compound & space group & case & functional & remark & result \\
\hline
Ge3Si & P-3m1 & +2% biaxial strain in the (11-20) plane & PET-OMAD-S (machine-learned potential) & - & energy relative to the unstrained cell 8.417 meV/atom; mean in-plane stress, positive in tension 2.955 GPa \\
anti-litharge CuI & - & +2% strain along [110], no Poisson relaxation & LDA & - & energy relative to the unstrained cell 1.198 meV/atom; uniaxial stress, positive in tension 0.811 GPa \\
tetragonal YC2 & I4/mmm & +2% biaxial strain in the (100) plane & MACE-MPA-0 (machine-learned potential) & - & energy relative to the unstrained cell 10.30 meV/atom; mean in-plane stress, positive in tension 5.639 GPa \\
fluorite-type PtIn2 & - & (001) biaxial strain, ε = +1% & PET-OMat-S (machine-learned potential) & - & energy relative to the unstrained cell 1.300 meV/atom; mean in-plane stress, positive in tension 0.913 GPa \\
Mn-Fe-Ni compound MnFe2Ni3 & #10 & (001) biaxial strain, ε = +2% & MEAM (force field) & - & energy relative to the unstrained cell 8.075 meV/atom; mean in-plane stress, positive in tension 5.361 GPa \\
indium gallium aluminum selenide InGaAl2Se6 & #146 & applied [0001]–[1-100] shear of +2.25% & PET-OMat-S (machine-learned potential) & - & energy relative to the unstrained cell 0.630 meV/atom; shear stress 0.408 GPa \\
Mn-Fe-Co-Ni compound MnFeCoNi & #25 & (001) biaxial strain, ε = -0.8% & PBEsol & doubtful & energy relative to the unstrained cell 2.346 meV/atom \\
LaPd2Ge2 & I4/mmm & +1% uniaxial strain along [100] & SevenNet-0 (machine-learned potential) & - & energy relative to the unstrained cell 0.436 meV/atom; uniaxial stress, positive in tension 0.705 GPa \\
Cu-Hf-Ti-Bi compound CuHfTiBi3 & #25 & applied [001]–[100] shear of +4.5% & PET-OMAD-S (machine-learned potential) & - & energy relative to the unstrained cell 3.958 meV/atom; shear stress 1.387 GPa \\
Ti-Cu compound TiCu & #129 & under biaxial strain of -4.5% in the (001) plane, other dimensions fixed & EAM (force field) & - & energy relative to the unstrained cell 45.93 meV/atom; mean in-plane stress, positive in tension -12.21 GPa \\
magnesium tin sulfide MgSnS2 & - & 2D sheet, uniaxially strained by +2% along a shortest lattice vector & r2SCAN & - & energy relative to the unstrained cell 1.504 meV/atom; uniaxial stress, positive in tension 0.699 N/m \\
SnGe3Se4 & #6 & -1% uniaxial deformation along [100] & LDA & - & energy relative to the unstrained cell 0.186 meV/atom; uniaxial stress, positive in tension -0.279 GPa \\